Simulation summary

[B3LYP] Sc₂InN₃ (#164): calculated Eg = 2.58 eV